| formula | symmetry | method | result |
|---|---|---|---|
| RbK2H3 | P-3m1 | r2SCAN | average net Bader charge per Rb atom 0.77 e; average net Bader charge per K atom 0.79 e; average net Bader charge per H atom -0.78 e |
| Ba$_2$In$_2$Bi$_3$ | C2/m, #12 | r2SCAN+rVV10 | average net Bader charge per Ba atom 1.28 e; average net Bader charge per In atom 0.17 e; average net Bader charge per Bi atom -0.96 e |
| Th$_2$MgRuTl | P2$_1$/m, #11 | r2SCAN | average net Bader charge per Th atom 1.33 e; average net Bader charge per Mg atom 1.35 e; average net Bader charge per Ru atom -2.02 e; average net Bader charge per Tl atom -1.99 e |
| CuCo$_2$Br$_6$ | C2/c, #15 | r2SCAN+U+rVV10 | average net Bader charge per Cu atom 0.81 e; average net Bader charge per Co atom 1.09 e; average net Bader charge per Br atom -0.50 e |
| PuAu$_2$Zn$_3$ | P6/mmm, #191 | r2SCAN | average net Bader charge per Pu atom 1.42 e; average net Bader charge per Au atom -0.92 e; average net Bader charge per Zn atom 0.14 e |
| CsTl2PBr6 | R3m | r2SCAN+rVV10 | average net Bader charge per Cs atom 0.86 e; average net Bader charge per Tl atom 0.68 e; average net Bader charge per P atom 0.87 e; average net Bader charge per Br atom -0.51 e |
| La$_2$Pd$_2$GeSb | P-6m2, #187 | r2SCAN | average net Bader charge per La atom 1.63 e; average net Bader charge per Pd atom -0.88 e; average net Bader charge per Ge atom -0.84 e; average net Bader charge per Sb atom -0.66 e |
| Mg4Ag15Sn | P4/mmm | r2SCAN | average net Bader charge per Mg atom 1.57 e; average net Bader charge per Ag atom -0.43 e; average net Bader charge per Sn atom 0.24 e |
| BaInIrO6 | P312 | r2SCAN | average net Bader charge per Ba atom 1.71 e; average net Bader charge per In atom 1.97 e; average net Bader charge per Ir atom 2.43 e; average net Bader charge per O atom -1.02 e |
| UHg$_2$ | P6/mmm, #191 | r2SCAN | average net Bader charge per U atom 1.21 e; average net Bader charge per Hg atom -0.61 e |
| MgHf$_4$Rh$_5$ | P4/mmm, #123 | r2SCAN | average net Bader charge per Mg atom 1.57 e; average net Bader charge per Hf atom 1.64 e; average net Bader charge per Rh atom -1.62 e |
| Na$_3$B$_{20}$ | Cmmm, #65 | r2SCAN | average net Bader charge per Na atom 0.88 e; average net Bader charge per B atom -0.13 e |